We ran DFT-r2SCAN on a neutral S vacancy (V_S) (site 6 of 7) in Cd5Zn3S7Se [P3m1, trigonal] (relative to the pure elements, supercell of 48 atoms) and found that its defect formation enthalpy ΔH_f is 2.77 eV.